Calculated properties

[HISS] Mo3AlCN (P-3m1), on the lattice of Ti3AlCN: DOS near EF (about ±0.4 eV) = 0.564 states/eV per atom